First-principles data

compound  symmetry  case  functional  result  expt.
HfZr<sub>3</sub>S<sub>2</sub>Se<sub>6</sub>  Pm  -  PBE+D3(BJ)  lowest zone-center optical phonon frequency (negative if imaginary) 27.59 cm^-1  -
ferroelectric NaNO<sub>2</sub>  -  applied [001]–[100] shear of +4.5%  PBEsol  lowest zone-center optical phonon frequency (negative if imaginary) 129.0 cm^-1; average high-frequency dielectric constant 2.281; static refractive index n(0) averaged over directions 1.510  unstrained NaNO2 (Imm2): refractive index = 1.3455 (single crystal, at 576.2 nm, least principal value)
ScNbO4  P-4m2  at 4 GPa  PBE  lowest zone-center optical phonon frequency (negative if imaginary) -143.3 cm^-1  -
NbSnS<sub>4</sub>  P-3m1  -  r2SCAN+rVV10  lowest zone-center optical phonon frequency (negative if imaginary) 30.13 cm^-1  -